Relaxed structures from a DFT study of an ordered monolayer of the phosphonic acid C6H2F5O3P (R-PO(OH)2 → RPO3H* + ½ H2, R = pentafluorophenyl) on bare Ag(111)

They can include metastable forms, forms that only their symmetry keeps from distorting, and reference structures, such as a clean host or a free molecule. Many lattices were held, and may come from another functional. Learned potentials proposed many of the starting structures, and made any amorphous part.

A slab (28 Ag, 12 C, 10 F, 2 H, 6 O and 2 P atoms), relaxed in rev-vdW-DF2 with the first 14 atoms held:
60
Lattice="-10.089 -2.4964 0 0 -4.9927 0 0 0 36" pbc="T T F"
Ag -7.206 -5.825 1
Ag -4.324 -5.825 1
Ag -8.648 -3.328 1
Ag -5.765 -3.328 1
Ag -2.882 -3.328 1
Ag 0 -3.328 1
Ag -1.441 -0.832 1
Ag -8.648 -6.657 3.354
Ag -7.206 -4.161 3.354
Ag -4.324 -4.161 3.354
Ag -1.441 -4.161 3.354
Ag -5.765 -1.664 3.354
Ag -2.883 -1.664 3.354
Ag 0 -1.664 3.354
Ag -8.666 -5.009 5.723
Ag -5.806 -5.017 5.74
Ag -2.915 -5.017 5.72
Ag -0.033 -4.996 5.728
Ag -7.222 -2.509 5.713
Ag -4.353 -2.525 5.721
Ag -1.47 -2.498 5.728
Ag -4.381 -5.89 8.038
Ag -8.667 -3.37 8.016
Ag -2.91 -3.317 8.023
Ag -0.051 -3.295 8.044
Ag -7.24 -5.867 8.122
Ag -5.807 -3.396 8.09
Ag -1.477 -0.807 8.108
O -2.754 -4.074 10.13
O -7.979 -2.341 10.054
O -4.593 -5.879 10.377
O -9.887 -5.634 10.362
H -10.059 -4.066 10.739
O -5.181 -3.465 10.679
H -4.913 -2.49 10.733
O -0.252 -0.591 10.725
P -9.243 -6.939 10.817
P -4.009 -4.549 10.834
F -7.455 -4.881 12.001
F -2.184 -2.749 12.481
C -8.831 -6.741 12.575
C -3.621 -4.659 12.609
C -7.965 -5.707 12.945
F -5.048 -1.559 12.993
C -2.725 -3.757 13.201
F -0.083 -1.079 13.367
C -4.163 -5.633 13.454
C -9.33 -2.543 13.612
C -7.603 -5.473 14.267
C -2.374 -3.831 14.547
F -6.753 -4.467 14.579
C -3.837 -5.721 14.804
C -8.987 -2.327 14.946
F -1.516 -2.936 15.085
C -8.116 -6.284 15.277
C -2.931 -4.82 15.355
F -4.403 -1.678 15.581
F -9.485 -3.126 15.912
F -7.769 -6.072 16.555
F -2.608 -4.891 16.655

A slab (28 Ag, 12 C, 10 F, 2 H, 6 O and 2 P atoms), relaxed in rev-vdW-DF2 with the first 14 atoms held:
60
Lattice="-10.089 -2.4964 0 0 -4.9927 0 0 0 36" pbc="T T F"
Ag -7.206 -5.825 1
Ag -4.324 -5.825 1
Ag -8.648 -3.328 1
Ag -5.765 -3.328 1
Ag -2.882 -3.328 1
Ag 0 -3.328 1
Ag -1.441 -0.832 1
Ag -8.648 -6.657 3.354
Ag -7.206 -4.161 3.354
Ag -4.324 -4.161 3.354
Ag -1.441 -4.161 3.354
Ag -5.765 -1.664 3.354
Ag -2.883 -1.664 3.354
Ag 0 -1.664 3.354
Ag -8.666 -5 5.714
Ag -2.916 -5.007 5.729
Ag -7.223 -2.509 5.728
Ag -4.355 -2.505 5.742
Ag -1.479 -2.518 5.705
Ag -0.02 -0.01 5.703
Ag -5.793 -5 5.763
Ag -8.702 -3.349 8.041
Ag -0.037 -3.346 8.049
Ag -1.448 -0.831 8.001
Ag -7.257 -5.833 8.077
Ag -4.373 -5.841 8.101
Ag -2.911 -3.352 8.058
Ag -5.792 -3.346 8.102
O -1.208 -1.318 10.177
O -5.951 -2.969 10.33
O -7.809 -6.147 10.366
O -2.991 -3.163 10.401
O -3.688 -5.729 10.502
O -8.433 -3.57 10.511
H -3.445 -4.753 10.637
H -8.184 -4.546 10.632
P -2.5 -1.788 10.814
P -7.289 -2.503 10.86
F -0.833 -4.79 12.438
F -5.747 -5.572 12.516
C -2.291 -1.697 12.617
C -7.192 -2.465 12.676
F -3.781 -3.527 13.04
F -8.631 -4.355 13.066
C -1.476 -0.714 13.197
C -6.376 -6.494 13.28
C -7.826 -3.367 13.535
C -2.953 -2.559 13.5
C -1.307 -0.61 14.575
C -6.182 -6.431 14.655
C -7.659 -3.319 14.918
C -2.8 -2.47 14.881
F -0.512 -4.639 15.094
F -5.38 -5.486 15.194
C -1.97 -1.492 15.424
C -6.828 -2.355 15.483
F -8.292 -4.212 15.709
F -3.453 -3.325 15.698
F -6.652 -2.306 16.812
F -1.816 -1.397 16.753

A slab (28 Ag, 12 C, 10 F, 2 H, 6 O and 2 P atoms), relaxed in rev-vdW-DF2 with the first 14 atoms held:
60
Lattice="-10.089 -2.4964 0 0 -4.9927 0 0 0 36" pbc="T T F"
Ag -7.206 -5.825 1
Ag -4.324 -5.825 1
Ag -8.648 -3.328 1
Ag -5.765 -3.328 1
Ag -2.882 -3.328 1
Ag 0 -3.328 1
Ag -1.441 -0.832 1
Ag -8.648 -6.657 3.354
Ag -7.206 -4.161 3.354
Ag -4.324 -4.161 3.354
Ag -1.441 -4.161 3.354
Ag -5.765 -1.664 3.354
Ag -2.883 -1.664 3.354
Ag 0 -1.664 3.354
Ag -8.685 -5.015 5.726
Ag -5.803 -4.99 5.704
Ag -2.892 -5.01 5.712
Ag -7.241 -2.514 5.747
Ag -4.354 -2.51 5.698
Ag -1.463 -2.513 5.742
Ag -0.036 -0.032 5.765
Ag -4.378 -5.799 7.97
Ag -2.895 -3.371 8.032
Ag -7.231 -5.841 8.053
Ag -8.68 -3.355 8.089
Ag -0.045 -3.366 8.092
Ag -5.806 -3.316 8.095
Ag -1.483 -0.865 8.152
O -4.217 -2.965 9.945
O -2.156 -1.443 10.269
O -7.06 -5.563 10.4
O -8.835 -3.673 10.441
O -9.539 -6.082 10.611
O -4.48 -5.518 10.566
H -9.289 -7.058 10.714
H -5.489 -5.593 10.661
P -3.561 -1.809 10.703
P -8.382 -5.03 10.947
F -2.113 -4.062 12.02
F -6.815 -3.06 12.549
C -3.501 -2.187 12.481
C -8.243 -4.959 12.757
C -2.715 -3.259 12.921
F -9.57 -6.91 13.172
F -4.935 -5.374 13.17
C -7.455 -3.96 13.336
C -4.125 -1.429 13.475
C -8.846 -5.865 13.636
C -2.543 -3.55 14.272
F -1.806 -4.613 14.666
C -7.286 -3.848 14.71
C -3.952 -1.685 14.832
C -8.702 -5.768 15.019
F -6.52 -2.867 15.234
C -3.16 -2.753 15.236
C -7.917 -4.753 15.56
F -9.28 -6.672 15.836
F -4.547 -5.889 15.753
F -2.998 -3.026 16.541
F -7.756 -4.656 16.887

A slab (28 Ag, 12 C, 10 F, 2 H, 6 O and 2 P atoms), relaxed in rev-vdW-DF2 with the first 14 atoms held:
60
Lattice="-10.089 -2.4964 0 0 -4.9927 0 0 0 36" pbc="T T F"
Ag -7.206 -5.825 1
Ag -4.324 -5.825 1
Ag -8.648 -3.328 1
Ag -5.765 -3.328 1
Ag -2.882 -3.328 1
Ag 0 -3.328 1
Ag -1.441 -0.832 1
Ag -8.648 -6.657 3.354
Ag -7.206 -4.161 3.354
Ag -4.324 -4.161 3.354
Ag -1.441 -4.161 3.354
Ag -5.765 -1.664 3.354
Ag -2.883 -1.664 3.354
Ag 0 -1.664 3.354
Ag -8.668 -5.009 5.732
Ag -5.797 -5.005 5.728
Ag -2.907 -4.996 5.726
Ag -4.353 -2.505 5.732
Ag -1.467 -2.509 5.701
Ag -0.024 -0.017 5.716
Ag -7.227 -2.518 5.758
Ag -0.046 -3.372 8.034
Ag -1.507 -0.823 8.032
Ag -7.241 -5.84 8.084
Ag -4.343 -5.841 8.074
Ag -2.923 -3.353 8.089
Ag -8.668 -3.342 8.065
Ag -5.773 -3.334 8.096
O -1.414 -2.225 9.907
O -9.331 -3.366 10.183
O -7.118 -5.537 10.385
O -5.357 -3.622 10.42
O -4.665 -6.018 10.763
H -4.946 -1.996 10.803
P -0.194 -1.888 10.785
H -8.565 -5.725 10.969
P -5.84 -4.953 10.978
F -2.148 -4.682 11.109
O -9.562 -5.724 11.179
C -1.747 -5.174 12.302
F -7.49 -2.853 12.354
C -0.832 -1.235 12.354
C -6.097 -4.746 12.767
C -6.916 -3.709 13.23
F -3.145 -3.561 13.344
C -2.266 -4.581 13.443
F -4.744 -1.619 13.405
C -0.453 -1.668 13.631
C -5.539 -5.571 13.746
F -9.646 -5.167 13.81
C -7.175 -3.506 14.581
C -1.877 -5.039 14.7
C -0.963 -1.092 14.795
F -7.996 -2.509 14.977
C -5.763 -5.38 15.107
C -6.594 -4.345 15.53
F -2.38 -4.465 15.808
F -5.208 -6.214 16.01
F -0.568 -1.537 16.004
F -6.839 -4.163 16.835

A slab (28 Ag, 12 C, 10 F, 2 H, 6 O and 2 P atoms), relaxed in rev-vdW-DF2 with the first 14 atoms held:
60
Lattice="-10.089 -2.4964 0 0 -4.9927 0 0 0 36" pbc="T T F"
Ag -7.206 -5.825 1
Ag -4.324 -5.825 1
Ag -8.648 -3.328 1
Ag -5.765 -3.328 1
Ag -2.882 -3.328 1
Ag 0 -3.328 1
Ag -1.441 -0.832 1
Ag -8.648 -6.657 3.354
Ag -7.206 -4.161 3.354
Ag -4.324 -4.161 3.354
Ag -1.441 -4.161 3.354
Ag -5.765 -1.664 3.354
Ag -2.883 -1.664 3.354
Ag 0 -1.664 3.354
Ag -8.667 -5.02 5.716
Ag -5.788 -5.013 5.735
Ag -2.904 -4.989 5.733
Ag -7.223 -2.514 5.729
Ag -4.358 -2.508 5.734
Ag -1.468 -2.489 5.727
Ag -0.021 -0.02 5.706
Ag -8.668 -3.39 8.018
Ag -0.043 -3.32 8.017
Ag -7.229 -5.872 8.098
Ag -4.342 -5.833 8.068
Ag -5.807 -3.342 8.066
Ag -2.894 -3.308 8.066
Ag -1.466 -0.82 8.104
O -0.492 -4.253 10.086
O -5.792 -3.821 10.269
O -8.762 -3.556 10.343
O -3.883 -5.559 10.404
O -3.328 -3.122 10.511
O -8.144 -6.122 10.615
H -3.592 -2.147 10.64
H -8.405 -5.144 10.684
P -9.313 -7.208 10.795
P -4.456 -4.222 10.852
F -0.977 -2.862 12.456
F -6.026 -2.24 12.538
C -9.645 -7.278 12.581
C -4.594 -4.156 12.663
F -8.215 -4.178 12.958
F -3.1 -1.005 13.029
C -0.413 -3.851 13.184
C -5.383 -3.174 13.275
C -9.063 -3.232 13.431
C -3.915 -5.032 13.519
C -0.696 -3.874 14.547
C -5.526 -3.087 14.657
C -9.318 -3.266 14.799
C -4.034 -4.958 14.905
F -1.525 -2.955 15.09
F -6.309 -2.128 15.203
C -0.1 -4.833 15.363
C -4.848 -3.984 15.479
F -8.729 -4.198 15.58
F -3.366 -5.824 15.696
F -0.357 -4.854 16.678
F -4.97 -3.905 16.812

A slab (32 Ag, 12 C, 10 F, 2 H, 6 O and 2 P atoms), relaxed in rev-vdW-DF2 with the first 16 atoms held:
64
Lattice="0 9.9855 0 -5.7651 0 0 0 0 36" pbc="T T F"
Ag -2.882 1.664 1
Ag 0 1.664 1
Ag -4.324 4.161 1
Ag -1.441 4.161 1
Ag -2.882 6.657 1
Ag 0 6.657 1
Ag -4.324 9.153 1
Ag -1.441 9.153 1
Ag -4.324 0.832 3.354
Ag -1.441 0.832 3.354
Ag -2.883 3.329 3.354
Ag 0 3.329 3.354
Ag -4.324 5.825 3.354
Ag -1.441 5.825 3.354
Ag -2.883 8.321 3.354
Ag 0 8.321 3.354
Ag -4.317 2.464 5.733
Ag -1.435 2.464 5.739
Ag -2.882 4.958 5.695
Ag -0.005 4.965 5.724
Ag -4.33 7.46 5.713
Ag -1.443 7.457 5.706
Ag -2.887 9.968 5.743
Ag -0.002 9.96 5.708
Ag -4.357 4.149 8.027
Ag -2.891 6.637 8.048
Ag -1.477 9.108 8.03
Ag -5.752 1.631 8.076
Ag -2.871 1.632 8.096
Ag -1.425 4.149 8.054
Ag -0.01 6.618 8.068
Ag -4.306 9.107 8.055
O -2.961 4.687 9.927
O -0.074 8.608 9.928
O -5.357 1.102 10.346
O -2.469 2.213 10.355
P -3.056 3.521 10.909
P -0.173 9.78 10.904
H -4.921 2.387 11.048
H -2.039 0.926 11.052
F -0.713 5.525 11.283
F -3.611 7.758 11.301
O -1.665 0.012 11.354
O -4.546 3.297 11.36
C -2.137 3.952 12.409
C -1.052 4.839 12.396
C -3.942 8.464 12.403
C -5.017 9.362 12.406
C -0.267 5.046 13.525
F -4.969 5.878 13.474
F -2.102 7.423 13.494
C -3.156 8.267 13.534
C -5.27 0.051 13.607
C -2.4 3.301 13.621
F -0.492 0.98 13.675
F -3.398 2.386 13.705
C -0.566 4.391 14.716
C -3.443 8.946 14.714
C -1.649 3.516 14.771
C -4.518 9.833 14.758
F -5.566 4.593 15.803
F -2.675 8.757 15.801
F -4.789 0.529 15.886
F -1.932 2.857 15.91

A slab (32 Ag, 12 C, 10 F, 2 H, 6 O and 2 P atoms), relaxed in rev-vdW-DF2 with the first 16 atoms held:
64
Lattice="-7.2064 -2.4964 0 1.4413 -7.4891 0 0 0 36" pbc="T T F"
Ag -5.765 -8.321 1
Ag -2.883 -8.321 1
Ag -4.324 -5.825 1
Ag -1.441 -5.825 1
Ag -5.765 -3.328 1
Ag -2.883 -3.328 1
Ag 0 -3.328 1
Ag -1.441 -0.832 1
Ag -4.324 -9.153 3.354
Ag -5.765 -6.657 3.354
Ag -2.883 -6.657 3.354
Ag 0 -6.657 3.354
Ag -4.324 -4.161 3.354
Ag -1.441 -4.161 3.354
Ag -2.883 -1.664 3.354
Ag 0 -1.664 3.354
Ag -4.37 -7.459 5.706
Ag -1.466 -7.473 5.7
Ag 1.401 -7.458 5.734
Ag -5.792 -4.972 5.707
Ag -2.923 -4.964 5.722
Ag -0.037 -4.975 5.682
Ag -4.363 -2.48 5.68
Ag -1.482 -2.471 5.707
Ag -2.96 -8.271 7.97
Ag -1.493 -5.815 8.034
Ag -5.823 -3.322 8.048
Ag -0.082 -3.282 7.985
Ag -5.812 -8.324 8.074
Ag -4.333 -5.787 8.105
Ag -2.933 -3.331 8.061
Ag -1.468 -0.798 8.097
O 0.535 -4.462 9.87
O -4.046 -2.031 9.885
O -1.572 -1.512 10.406
O -4.29 -6.218 10.545
P -3.025 -1.408 10.848
P -5.773 -6.237 10.887
H -0.036 -2.043 10.937
H -2.857 -7.038 10.998
O -1.911 -7.373 11.115
O -6.264 -4.745 11.081
F -5.802 -9.191 11.297
F -1.921 -4.116 11.54
C 1.12 -6.021 12.434
C -3.236 -2.318 12.405
C -6.03 -7.118 12.456
C -2.671 -3.591 12.537
F -3.224 -8.168 13.406
C -4.032 -1.874 13.465
F -0.728 -0.624 13.495
C 0.805 -6.769 13.562
C -6.239 -6.504 13.694
C -2.855 -4.37 13.675
F -2.3 -5.595 13.765
F -6.166 -5.159 13.827
C -4.235 -2.634 14.614
C -3.637 -3.887 14.723
C 0.585 -6.124 14.777
C 0.674 -4.736 14.847
F -5.027 -2.176 15.605
F -3.835 -4.643 15.814
F 0.286 -6.839 15.873
F 0.458 -4.105 16.018

A slab (32 Ag, 12 C, 10 F, 2 H, 6 O and 2 P atoms), relaxed in rev-vdW-DF2 with the first 16 atoms held:
64
Lattice="-7.2064 -2.4964 0 1.4413 -7.4891 0 0 0 36" pbc="T T F"
Ag -5.765 -8.321 1
Ag -2.883 -8.321 1
Ag -4.324 -5.825 1
Ag -1.441 -5.825 1
Ag -5.765 -3.328 1
Ag -2.883 -3.328 1
Ag 0 -3.328 1
Ag -1.441 -0.832 1
Ag -4.324 -9.153 3.354
Ag -5.765 -6.657 3.354
Ag -2.883 -6.657 3.354
Ag 0 -6.657 3.354
Ag -4.324 -4.161 3.354
Ag -1.441 -4.161 3.354
Ag -2.883 -1.664 3.354
Ag 0 -1.664 3.354
Ag -4.372 -7.461 5.705
Ag -1.481 -7.455 5.713
Ag 1.395 -7.468 5.697
Ag -5.802 -4.961 5.706
Ag -2.926 -4.975 5.694
Ag -0.045 -4.961 5.714
Ag -4.367 -2.465 5.708
Ag -1.485 -2.466 5.703
Ag -5.857 -8.295 8.025
Ag -2.917 -8.271 8.027
Ag -2.977 -3.294 8.007
Ag -0.024 -3.274 8.024
Ag -4.377 -5.78 8.06
Ag -1.502 -5.775 8.071
Ag -5.824 -3.28 8.057
Ag -1.498 -0.786 8.064
O -2.409 -3.871 10.127
O -5.413 -8.768 10.199
O -2.911 -8.083 10.35
O 0.03 -3.027 10.36
O -1.86 -1.415 10.637
O -4.684 -6.347 10.664
H -5.664 -6.086 10.715
H -2.849 -1.191 10.688
P -4.345 -7.899 10.841
P -1.425 -2.944 10.818
F -1.89 -5.631 12.189
F -4.712 -2.858 12.154
C -4.368 -8.277 12.618
C -1.471 -3.305 12.596
C -5.267 -2.005 13.048
C -1.703 -4.611 13.053
F -0.942 -1.054 13.226
F -5.535 -6.287 13.279
C -4.957 -7.473 13.598
C -1.232 -2.331 13.573
C -1.731 -4.924 14.41
C -5.283 -2.398 14.382
F -1.977 -6.19 14.814
F -4.754 -3.583 14.757
C -4.991 -7.844 14.941
C -1.255 -2.621 14.935
C -4.426 -9.055 15.337
C -1.511 -3.925 15.357
F -1.012 -1.654 15.844
F -5.569 -7.039 15.857
F -4.451 -9.422 16.627
F -1.542 -4.217 16.666

A slab (32 Ag, 12 C, 10 F, 2 H, 6 O and 2 P atoms), relaxed in rev-vdW-DF2 with the first 16 atoms held:
64
Lattice="-7.2064 -2.4964 0 1.4413 -7.4891 0 0 0 36" pbc="T T F"
Ag -5.765 -8.321 1
Ag -2.883 -8.321 1
Ag -4.324 -5.825 1
Ag -1.441 -5.825 1
Ag -5.765 -3.328 1
Ag -2.883 -3.328 1
Ag 0 -3.328 1
Ag -1.441 -0.832 1
Ag -4.324 -9.153 3.354
Ag -5.765 -6.657 3.354
Ag -2.883 -6.657 3.354
Ag 0 -6.657 3.354
Ag -4.324 -4.161 3.354
Ag -1.441 -4.161 3.354
Ag -2.883 -1.664 3.354
Ag 0 -1.664 3.354
Ag -4.372 -7.467 5.705
Ag -1.479 -7.46 5.711
Ag 1.397 -7.473 5.697
Ag -5.8 -4.965 5.704
Ag -2.924 -4.98 5.694
Ag -0.042 -4.969 5.714
Ag -4.365 -2.471 5.708
Ag -1.485 -2.472 5.701
Ag -5.856 -8.309 8.031
Ag -2.914 -8.283 8.018
Ag -2.976 -3.308 8.012
Ag -0.021 -3.287 8.015
Ag -4.376 -5.794 8.055
Ag -1.499 -5.787 8.072
Ag -5.821 -3.292 8.06
Ag -1.497 -0.8 8.06
O -2.376 -3.912 10.13
O -5.394 -8.791 10.21
O -2.895 -8.093 10.337
O 0.05 -3.028 10.35
O -4.673 -6.36 10.625
O -1.86 -1.442 10.618
H -5.652 -6.095 10.688
H -2.85 -1.222 10.669
P -4.327 -7.906 10.832
P -1.405 -2.964 10.811
F -4.698 -2.841 12.191
F -2.106 -5.575 12.311
C -4.326 -8.237 12.618
C -1.427 -3.291 12.597
C -1.757 -4.55 13.117
C -5.22 -1.954 13.073
F -0.641 -1.087 13.099
F -5.441 -6.209 13.247
C -1.038 -2.312 13.52
C -4.876 -7.393 13.587
C -5.202 -2.303 14.419
C -1.73 -4.81 14.486
F -4.678 -3.482 14.818
C -4.877 -7.721 14.942
C -1.009 -2.548 14.891
F -2.072 -6.031 14.954
C -4.314 -8.925 15.361
C -1.361 -3.806 15.378
F -0.62 -1.577 15.744
F -5.412 -6.876 15.848
F -4.309 -9.252 16.663
F -1.337 -4.052 16.697

A slab (32 Ag, 12 C, 10 F, 2 H, 6 O and 2 P atoms), relaxed in rev-vdW-DF2 with the first 16 atoms held:
64
Lattice="-7.2064 -2.4964 0 1.4413 -7.4891 0 0 0 36" pbc="T T F"
Ag -5.765 -8.321 1
Ag -2.883 -8.321 1
Ag -4.324 -5.825 1
Ag -1.441 -5.825 1
Ag -5.765 -3.328 1
Ag -2.883 -3.328 1
Ag 0 -3.328 1
Ag -1.441 -0.832 1
Ag -4.324 -9.153 3.354
Ag -5.765 -6.657 3.354
Ag -2.883 -6.657 3.354
Ag 0 -6.657 3.354
Ag -4.324 -4.161 3.354
Ag -1.441 -4.161 3.354
Ag -2.883 -1.664 3.354
Ag 0 -1.664 3.354
Ag -4.374 -7.465 5.749
Ag -1.48 -7.475 5.673
Ag 1.401 -7.455 5.718
Ag -5.799 -4.973 5.711
Ag -2.93 -4.978 5.684
Ag -0.02 -4.964 5.709
Ag -4.366 -2.475 5.701
Ag -1.464 -2.478 5.699
Ag -2.942 -8.319 8.047
Ag -1.488 -5.766 7.964
Ag -5.782 -3.273 8.034
Ag -2.913 -3.312 8.03
Ag -1.467 -0.848 7.998
Ag -5.815 -8.291 8.15
Ag -4.332 -5.816 8.072
Ag -0.049 -3.314 8.091
O -1.27 -7.495 9.796
O -6.437 -4.41 9.972
O -4.1 -5.381 10.371
O 0.608 -5.866 10.475
F -5.302 -1.972 10.754
P -0.66 -6.615 10.891
P -5.455 -5.003 10.993
H -2.667 -5.601 11.06
H -6.289 -7.052 11.264
F -2.227 -2.272 11.252
O -1.715 -5.586 11.428
O -6.118 -6.177 11.777
C -5.152 -2.414 12.028
C -0.221 -7.674 12.309
C -5.168 -3.784 12.315
C -1.775 -1.582 12.327
F -3.476 -7.626 12.664
C -3.502 -8.929 12.998
C 0.257 -7.072 13.48
F 0.418 -5.731 13.528
F -1.643 -3.664 13.477
C -1.463 -2.333 13.462
C -4.912 -4.138 13.649
F -4.859 -5.427 14.036
C -4.705 -1.828 14.316
C -4.684 -3.183 14.64
C -0.995 -1.694 14.609
C -0.85 -0.308 14.618
F -3.018 -8.39 15.256
F 1.058 -7.175 15.719
F -0.684 -2.413 15.699
F -4.431 -3.562 15.906

A slab (20 Ag, 6 C, 5 F, 1 H, 3 O and 1 P atoms), relaxed in rev-vdW-DF2 with the first 10 atoms held:
36
Lattice="-7.2064 2.4964 0 0 -4.9927 0 0 0 36" pbc="T T F"
Ag -2.882 -3.328 1
Ag 0 -3.328 1
Ag -4.324 -0.832 1
Ag -1.441 -0.832 1
Ag -5.765 1.664 1
Ag -1.441 -4.161 3.354
Ag -5.765 -1.664 3.354
Ag -2.883 -1.664 3.354
Ag 0 -1.664 3.354
Ag -4.324 0.832 3.354
Ag -4.34 -2.526 5.695
Ag -1.448 -2.518 5.715
Ag -5.759 -0.036 5.721
Ag -2.886 -0.043 5.725
Ag -0.018 -0.034 5.724
Ag -2.886 -3.407 7.991
Ag -0.008 -3.36 8.074
Ag -4.376 -0.869 8.085
Ag -1.422 -0.849 8.126
Ag -5.8 1.608 8.063
O -3.698 -2.384 9.909
O -1.894 -0.642 10.518
P -2.612 -1.93 10.896
H -1.785 -4.033 10.972
O -1.53 -3.06 11.104
F -4.694 0.104 11.419
C -3.505 -1.684 12.462
C -4.504 -0.702 12.494
C -3.367 -2.474 13.607
C -5.328 -0.504 13.596
F -6.272 0.46 13.589
F -2.451 -3.47 13.671
C -4.181 -2.299 14.726
C -5.163 -1.311 14.722
F -4.038 -3.097 15.804
F -5.95 -1.138 15.796

A slab (20 Ag, 6 C, 5 F, 1 H, 3 O and 1 P atoms), relaxed in rev-vdW-DF2 with the first 10 atoms held:
36
Lattice="-7.2064 2.4964 0 0 -4.9927 0 0 0 36" pbc="T T F"
Ag -2.882 -3.328 1
Ag 0 -3.328 1
Ag -4.324 -0.832 1
Ag -1.441 -0.832 1
Ag -5.765 1.664 1
Ag -1.441 -4.161 3.354
Ag -5.765 -1.664 3.354
Ag -2.883 -1.664 3.354
Ag 0 -1.664 3.354
Ag -4.324 0.832 3.354
Ag -4.339 -2.529 5.723
Ag -1.455 -2.525 5.694
Ag -5.77 -0.021 5.714
Ag -2.874 -0.036 5.72
Ag -0.001 -0.041 5.727
Ag -0.001 -3.403 7.992
Ag -2.912 -3.381 8.06
Ag -4.327 -0.859 8.073
Ag -1.487 -0.867 8.088
Ag -5.741 1.652 8.123
O -0.811 -2.383 9.917
O -6.209 1.857 10.513
P -6.921 0.567 10.894
H -6.091 -1.535 10.962
O -5.834 -0.562 11.085
F -1.789 0.106 11.462
C -0.586 -1.691 12.472
C -1.583 -0.709 12.528
C -0.432 -2.491 13.609
C -2.391 -0.519 13.643
F -6.724 -0.992 13.652
F -3.334 0.446 13.66
C -1.231 -2.326 14.74
C -2.211 -1.336 14.76
F -1.078 -3.137 15.807
F -2.981 -1.172 15.846

A slab (20 Ag, 6 C, 5 F, 1 H, 3 O and 1 P atoms), relaxed in rev-vdW-DF2 with the first 10 atoms held:
36
Lattice="-7.2064 2.4964 0 0 -4.9927 0 0 0 36" pbc="T T F"
Ag -2.882 -3.328 1
Ag 0 -3.328 1
Ag -4.324 -0.832 1
Ag -1.441 -0.832 1
Ag -5.765 1.664 1
Ag -1.441 -4.161 3.354
Ag -5.765 -1.664 3.354
Ag -2.883 -1.664 3.354
Ag 0 -1.664 3.354
Ag -4.324 0.832 3.354
Ag -4.335 -2.534 5.741
Ag -1.46 -2.522 5.709
Ag -5.778 -0.023 5.707
Ag -2.885 -0.023 5.717
Ag -0.001 -0.032 5.702
Ag -7.172 -0.878 7.994
Ag -1.503 -0.824 8.024
Ag -2.921 -3.334 8.116
Ag -4.34 -0.853 8.075
Ag -5.752 1.629 8.126
O -1.176 -3.361 10.027
O -0.23 -0.952 10.025
P -0.694 -2.165 10.814
F -3.575 -3.461 11.216
O -6.704 -0.114 11.79
C -2.064 -1.714 11.944
C -3.273 -2.416 12.03
H -6.122 0.646 12.005
F -0.766 0.065 12.843
C -1.901 -0.667 12.858
C -4.234 -2.113 12.989
F -5.35 -2.877 13.092
C -2.854 -0.334 13.815
C -4.035 -1.071 13.888
F -2.641 0.685 14.676
F -4.959 -0.79 14.82
